When ordered Hf0.5Ti0.5S2 (No. 4) is calculated with PET-OMat-S (machine-learned potential), the enthalpy of formation is -1.30 eV/atom.